Computed values

GGA-PBEsol run on CuCdAlS3 (Cm) finished: Debye temperature from elastic constants = 314.1 K
GGA-PBEsol run on post-perovskite CaSnO3 finished: Debye temperature from elastic constants = 514.6 K
PET-OMAD-S (machine-learned potential) run on Be2PN3 (Cmc21) finished: Debye temperature from elastic constants = 1218 K
HSE run on SrGe4O9 (C2) finished: Debye temperature from elastic constants = 487.2 K
GGA-PBEsol run on Sc2MgSe4 (R3m) finished: Debye temperature from elastic constants = 206.5 K
LDA run on Pb2HgSSe2 (Imm2) finished: Debye temperature from elastic constants = 154.3 K
PET-OMat-S (machine-learned potential) run on MnInSn (Pmmm) finished: Debye temperature from elastic constants = 219.8 K
HSE run on KCa2TaO5 (Immm) finished: Debye temperature from elastic constants = 486.3 K
GGA-PBEsol run on Cu2ZnHfSe4 (I-4) finished: Debye temperature from elastic constants = 189.1 K
optB88-vdW run on Pb3SrO4 (Cmmm) finished: Debye temperature from elastic constants = 292.9 K
GGA-PBEsol run on BeHg3S4 (I-42m) finished: Debye temperature from elastic constants = 216.9 K
PET-OMAD-S (machine-learned potential) run on Pt4Al3Ge (Pm) finished: Debye temperature from elastic constants = 255.9 K
HSE run on Sc2NbZn (P4/mmm) finished: Debye temperature from elastic constants = 404.6 K
HSE run on Ba2HgAsSb (P2_1/m) finished: Debye temperature from elastic constants = 150.2 K
GGA-PBEsol run on NaScS2 (P-3m1) finished: Debye temperature from elastic constants = 426.2 K
GGA-PBEsol run on CsRhTe2 (R-3m) finished: Debye temperature from elastic constants = 202.2 K
r²SCAN run on Ba4In2AlGaO10 (Imm2) finished: Debye temperature from elastic constants = 404.1 K
GGA-PBEsol run on TiTaW4 (Cmmm) finished: Debye temperature from elastic constants = 331.4 K
GGA-PBEsol run on AlSc4InN6 (P3m1) finished: Debye temperature from elastic constants = 786.9 K
GGA-PBEsol run on KNaMg2Ge4O10F2 (C2/m) finished: Debye temperature from elastic constants = 358.2 K
GGA-PBEsol run on YZn3InO6 (R3m) finished: Debye temperature from elastic constants = 372.1 K
GGA-PBEsol run on AgCu2AsS4 (Pmn2_1) finished: Debye temperature from elastic constants = 300.0 K
LDA run on PtCo3 (Pm-3m) finished: Debye temperature from elastic constants = 451.8 K
GGA-PBEsol run on TaAuAl (I4mm) finished: Debye temperature from elastic constants = 281.8 K